Calculated properties

[DFT (PBE)] Cd3Cu2P10 (R3m, no. 160), uniaxial [1-100] strain of +1% (remark: doubtful): average electron effective mass = 0.23 m0
[SCAN] CrO3Ru (R3c, no. 161) (remark: not the ground state): average electron effective mass = 1.78 m0